SiH3 adsorbed on Ru(0001) precovered with 1.9 acac per nm², 1.59 nm² cell, acac: acetylacetonate by rev-vdW-DF2 (remark: a bond is so stretched that an adsorbate may be little more than its pieces) => nearest surface Ru distance from adsorbate Si 2.34 Å, nearest surface Ru distance from adsorbate H 1.67 Å, max. Si-H bond length (adsorbate) 1.87 Å